Calculated properties

Within DFT (PBE), rutile-type iron(II) fluoride (applied [110]–[001] shear of +1.12%) is found to have an avg. NN distance rNN of 1.995 Å, a min. F–1NN distance of 1.995 Å and a maximum first-shell F–neighbour separation r_max of 2.159 Å.

Within r2SCAN meta-GGA, Mo3N6Nb2Ti [P3m1] (applied [11-20]–[1-100] shear of +4.5%) is found to have an avg. NN distance rNN of 2.166 Å, a min. Ti–1NN distance of 2.106 Å and a maximum first-shell Ti–neighbour separation r_max of 2.152 Å.